| formula | space group | case | theory | remark | result | expt. |
|---|---|---|---|---|---|---|
| SnGe₃Si₁₂ | No. 8 | - | DFT-r2SCAN | - | calculated largest spacing between adjacent energy levels near the Fermi level 0.442 eV; calculated ε(lowest unoccupied) − ε(highest occupied) 0.442 eV | - |
| SnSiO₄ | No. 4 | neutral Sn on the Si site, supercell size: 24 atoms | HSE06@PBE | - | calculated largest spacing between adjacent energy levels near the Fermi level 4.058 eV; calculated ε(lowest unoccupied) − ε(highest occupied) 4.058 eV | - |
| GaBAs₂ | No. 115 | - | DFT (LDA) | - | calculated largest spacing between adjacent energy levels near the Fermi level 0.450 eV; calculated ε(lowest unoccupied) − ε(highest occupied) 0.450 eV | - |
| Cd2HgZnTe4 | I-4 | - | HSE06@PBE | - | calculated largest spacing between adjacent energy levels near the Fermi level 1.036 eV; calculated ε(lowest unoccupied) − ε(highest occupied) 1.036 eV | - |
| trigonal SbI₃ | - | (0001) biaxial strain, ε∥ = -0.5% | PBE0 | - | calculated largest spacing between adjacent energy levels near the Fermi level 3.386 eV; calculated ε(lowest unoccupied) − ε(highest occupied) 3.386 eV | unstrained SbI3 (R-3): band gap = 2.3 eV |
| wurtzite MgTe | P63mc | neutral Mg interstitial, 36-atom cell | DFT-PBE | - | calculated largest spacing between adjacent energy levels near the Fermi level 1.571 eV; calculated ε(lowest unoccupied) − ε(highest occupied) 0.091 eV | undoped MgTe (β, wurtzite, P63mc): band gap = 3.49 eV (direct) |
| HfWO₄ | No. 4 | - | HSE06@PBE | - | calculated largest spacing between adjacent energy levels near the Fermi level 3.586 eV; calculated ε(lowest unoccupied) − ε(highest occupied) 0.456 eV | - |
| In2SeS | P-6m2 | neutral Se vacancy, 32-atom cell | DFT-HSE06 | - | calculated largest spacing between adjacent energy levels near the Fermi level 0.960 eV; calculated ε(lowest unoccupied) − ε(highest occupied) 0.960 eV | - |
| AgAlTe₂ | No. 122 | - | DFT (LDA) | - | calculated largest spacing between adjacent energy levels near the Fermi level 1.044 eV; calculated ε(lowest unoccupied) − ε(highest occupied) 1.044 eV | band gap = 2.27 eV (chalcopyrite, 300 K) |
| PbSn3O4 | P4mm | - | DFT (LDA) | - | calculated largest spacing between adjacent energy levels near the Fermi level 0.317 eV; calculated ε(lowest unoccupied) − ε(highest occupied) 0.317 eV | - |
| LiBaGaF₆ | No. 149 | - | rSCAN | - | calculated largest spacing between adjacent energy levels near the Fermi level 6.892 eV; calculated ε(lowest unoccupied) − ε(highest occupied) 6.892 eV | - |
| BiSb₃Te₆ | - | neutral Te vacancy (site 6 of 6) in a sheet, supercell size: 20 atoms | SCAN | doubtful | calculated largest spacing between adjacent energy levels near the Fermi level 0.378 eV | - |
| Ga₆P₅As | No. 8 | Zn dopant on a Ga site (site 5 of 6), site fraction 1/18 | DFT (LDA) | - | calculated largest spacing between adjacent energy levels near the Fermi level 0.479 eV; calculated ε(lowest unoccupied) − ε(highest occupied) 0.000 eV | - |
| Na₂H₆SeSO₁₀ | No. 1 | K dopant on a Na site (site 1 of 2), site fraction 1/4 | DFT-PBEsol | doubtful: the cell isn't fully relaxed | calculated largest spacing between adjacent energy levels near the Fermi level 4.025 eV; calculated ε(lowest unoccupied) − ε(highest occupied) 4.025 eV | - |
| HfSiC₂ | No. 160 | biaxially strained by +2.25% in the ordered crystal's own (0001) plane | DFT-HSE06 | - | calculated largest spacing between adjacent energy levels near the Fermi level 2.134 eV; calculated ε(lowest unoccupied) − ε(highest occupied) 2.134 eV | - |
| Sb₂SSeTe | No. 160 | (0001) biaxial strain, ε∥ = -1.5% | r2SCAN+D3(BJ) | - | calculated largest spacing between adjacent energy levels near the Fermi level 0.395 eV; calculated ε(lowest unoccupied) − ε(highest occupied) 0.395 eV | - |